tantalum scandium hafnium silicon oxide glass (Ta$_{0.52}$Sc$_{0.26}$Hf$_{0.17}$Si$_{0.05}$O$_{2.13}$) by r2SCAN+rVV10 (remark: a learned potential made the glass) -> constant-volume specific heat (harmonic approximation, 100 K) 0.137 J/g·K, constant-volume specific heat (harmonic approximation, 150 K) 0.207 J/g·K, constant-volume specific heat (harmonic approximation, 200 K) 0.263 J/g·K, constant-volume specific heat (harmonic approximation, 250 K) 0.304 J/g·K, constant-volume specific heat (harmonic approximation, 300 K) 0.336 J/g·K, constant-volume specific heat (harmonic approximation, 400 K) 0.377 J/g·K